Calculated properties

r2SCAN meta-GGA predicts that the (Va_{O} + Sr_{La}) complex in rhombohedral AlLaO₃ (remark: a level of Sr_La–v_O may be missing) has an association energy (Sr_{La} (q = -1) + Va_{O} (q = +2) → (Sr_{La}–Va_{O}) (q = +1), energy released on pairing) of 0.36 eV, an association energy (Sr_{La} (q = -1) + Va_{O} (q = +1) → (Sr_{La}–Va_{O}) (q = 0), energy released on pairing) of 0.15 eV and an association energy (Sr_{La} (q = -1) + Va_{O} (q = 0) → (Sr_{La}–Va_{O}) (q = -1), energy released on pairing) of -0.10 eV. HSE06 hybrid DFT gives the (As_{C} + As_{C}) complex in cubic diamond (C) an association energy (As_{C} (q = 0) + As_{C} (q = +1) → (As_{C}–As_{C}) (q = +1), energy released on pairing) of -1.60 eV. r2SCAN meta-GGA predicts that the (O_{N} + C_{N}) complex in sinoite (Si₂N₂O) (remark: C_N–O_N(0) is lower with its parts further apart) has an association energy (C_{N} (q = -1) + O_{N} (q = +1) → (C_{N}–O_{N}) (q = 0), energy released on pairing) of 0.94 eV. r2SCAN meta-GGA gives the (Se_{As} + Ga_{As}) complex in zinc blende GaAs [F4̄3m] an association energy (Ga_{As} (q = 0) + Se_{As} (q = +1) → (Ga_{As}–Se_{As}) (q = +1), energy released on pairing) of 0.13 eV, an association energy (Ga_{As} (q = -1) + Se_{As} (q = +1) → (Ga_{As}–Se_{As}) (q = 0), energy released on pairing) of 0.35 eV and an association energy (Ga_{As} (q = -2) + Se_{As} (q = +1) → (Ga_{As}–Se_{As}) (q = -1), energy released on pairing) of 0.57 eV.